Compound & Space group & Functional & Result & experiment \\
\hline
SrLaNiO$_4$ & Cmmm & r2SCAN+U & theoretical density 6.35 g/cc; energy relative to the most stable decomposition products -15 meV/atom & - \\
strontium silicofluoride & Fm$\bar{3}$m & r2SCAN & theoretical density 2.77 g/cc; energy relative to the most stable decomposition products 42 meV/atom; E$_{coh}$ 5.23 eV per atom & - \\
Cu$_2$IO$_6$ & P2$_1$2$_1$2 & r2SCAN & theoretical density 6.11 g/cc; energy relative to the most stable decomposition products 30 meV/atom; E$_{coh}$ 3.33 eV per atom; N(E$_F$) 0.18 per eV per atom & - \\
anhydrous chrome alum & P$\bar{3}$ & r2SCAN+U & theoretical density 2.98 g/cc & - \\
sodium manganese(III) oxide & Cmcm & r2SCAN+rVV10 & theoretical density 3.62 g/cc; E$_{coh}$ 4.56 eV per atom & NaMnO2 (β, Pmmn): density = 4.2 g/cm³ \\
2H-niobium(IV) sulfide & - & r2SCAN & theoretical density 4.23 g/cc; energy relative to the most stable decomposition products -23 meV/atom; E$_{coh}$ 5.33 eV per atom; N(E$_F$) 0.48 per eV per atom & density = 4.41 g/cm³ (hexagonal); NbS2 (phase not stated): cohesive energy = 5.68 eV per atom \\
CsBa$_2$F$_5$ & Imm2 & r2SCAN & theoretical density 4.33 g/cc; energy relative to the most stable decomposition products 57 meV/atom; E$_{coh}$ 4.94 eV per atom & - \\
Mn$_2$NiIr & P4/mmm & r2SCAN & theoretical density 11.68 g/cc; energy relative to the most stable decomposition products 7 meV/atom; E$_{coh}$ 4.93 eV per atom; N(E$_F$) 0.86 per eV per atom & - \\